{"compound": "V_O in a-In-Ga-Zn-O (In:Ga:Zn = 4:2:3)", "method": "HSE06 (relaxed in HSE06) + transition-state theory with r²SCAN prefactors", "remark": "a learned potential made the glass; not checked against measurements", "standard deviation among samples of the activation energy of the defect diffusivity D, charge +2, 100 to 400 °C [eV]": 0.22}
{"compound": "CH₃C(CH₂)C(CH₂)CH₂ on the Al-terminated (100) surface of RuAl", "method": "rev-vdW-DF2", "Bader net charge Q_ads [e]": -2.22, "adsorption-induced work function change at a coverage of one adsorbate per 1.07 nm² [eV]": 0.47, "highest harmonic wavenumber of the adsorbate [cm⁻¹]": 3062}
{"compound": "gas-phase dissociative ionization e⁻ + GaMe2(CH2SiMe3) → GaMe2⁺ + CH2SiMe3 + 2 e⁻", "method": "r²SCAN-D4//ωB97X-D3(BJ)", "remark": "not checked against measurements", "thermodynamic threshold energy at 0 K [eV]": 9.07}
{"compound": "the reaction HCOOH* → CHOH* + O* on Ru(0001) precovered with 1.9 (EtCp) per nm²", "system": "1.59 nm² cell", "method": "rev-vdW-DF2", "remark": "this method missed its lab check on clean surfaces' barriers; any barrier to entering the layer is left out", "transition-state energy relative to the gas-phase reactant [eV]": -0.04}
{"compound": "a-SiO₂ with a surface Si-CH₃ concentration of 4.1 × 10¹⁴ cm⁻²", "system": "etch step (*O)3Si(CH3) + HF(g) + NH3(g) → (*O)3SiF + CH4(g) + NH3(g) (HF replacing CH3, with NH3 as the proton's relay), at the Si atom initially coordinated to three O at 1.62, 1.64 and 1.67 Å and one C at 1.85 Å, breaking the 1.85 Å bond, 1.45 nm² supercell", "method": "r²SCAN+rVV10", "remark": "one patch of a glass that a learned potential made; one site of one small amorphous model", "E_HOMO (slab, before reaction, vs. vacuum) [eV]": -7.25, "slab conduction band minimum (CBM) including surface states, relative to vacuum, before reaction [eV]": -1.11, "difference in outward supercell dipole between the transition state and the starting surface (TS minus surface) [e Å]": 0.60}
{"compound": "clean CoSi₂(111) surface with Si–Co–Si trilayer termination", "system": "O atom (in OH; bonded to H, and to Si and Co of the surface) of reacted CF3COOH (split into OH (on Co and Si) and C2F3O (on Co and Si)), areal coverage of 0.91 per square nanometer", "method": "r²SCAN on r²SCAN+rVV10 geometries", "remark": "other products may be lower", "ground-state Bader charge of O [e]": -1.42, "Bader charge of O with the core hole (hole charge included) [e]": -0.94, "increase in the adsorbate's Bader electron population with the core hole (an overestimate of the charge transfer)": 0.44}
{"compound": "the gas-phase silylation WCl5 + SiHCl3 → W(SiCl3)Cl4 + HCl", "method": "ωB97M-V//ωB97X-D3(BJ) (ωB97X-V for some structures)", "remark": "not checked against measurements; strong spin-orbit coupling is left out", "enthalpy barrier at 298 K with respect to the free reactants on the doublet potential energy surface [kJ/mol]": 135.4}
{"compound": "dissociation of rearranged CoOCl₂⁺ into CoOCl⁺ and Cl in the gas phase", "method": "ωB97M-V//ωB97X-D3(BJ)", "remark": "not checked against measurements; unsure, as CCSD(T) disagrees; a ground state's spin is unsure", "E_diss at 0 K [eV]": 2.36}
{"compound": "a-InGaZnO₄ model prepared by cooling at 270 K/ps", "system": "Ga atom (neighbours O at 1.84, 1.90, 1.91, 1.97 and 2.15 Å; nearest metal Zn at 2.93 Å), quenched sample no. 3, free of defects", "method": "LAK ΔSCF on r²SCAN geometries", "remark": "not checked against measurements; a learned potential made the glass", "Ga 2p BE shift vs. mean Ga BE of the defect-free film [eV]": -0.17}
{"compound": "SiMe3(NMe2) adsorbed on bare θ-TaN(0001), ending in Ta", "system": "associative (non-dissociative) adsorption at 1.12 nm⁻²", "method": "r²SCAN+rVV10", "remark": "the surface is metastable, as it has a lower form; at best metastable, as a reacted form is lower in r2SCAN+rVV10", "sum of the net atomic Bader charges over the adsorbate [e]": -0.20, "work function change upon adsorption [eV]": -1.84}
{"compound": "an extra Na atom in amorphous Si4O5N2", "system": "charge +1, mean over cells", "method": "r²SCAN+rVV10 on r²SCAN geometries", "remark": "not checked against measurements; a learned potential made the glass", "migration barrier over 10 Å from the lowest-energy site [eV]": 0.90}
{"compound": "perovskite BaTiO3 with 2 Sn for Ti in 8 formula units", "system": "one quasi-random cell, stress-free, space group Cm, pseudocubic axes a ≤ b ≤ c, single domain at 0 K and fixed strain", "method": "r²SCAN+rVV10 with PBEsol's Born charges and ε∞", "remark": "this method missed its lab check; the cell is polar, so this may be a frozen ferroelectric's response", "b-axis relative permittivity between −1 and +1 MV/cm": 41.3, "induced dipole moment per unit volume along b at 1 MV/cm (dielectrically stiffer sense) [μC/cm2]": 3.01, "W_st (1 MV/cm, E ∥ b, stiffer sense) [J/cm³]": 1.46, "field-induced polarization at 1 MV/cm along b in the softer sense [μC/cm2]": 4.13, "W_st (1 MV/cm, E ∥ b, softer sense) [J/cm³]": 2.24}